DFT results

[LDA] O6Pb2SnZr in Pmm2, orthorhombic: CBM effective mass = 0.33 m_0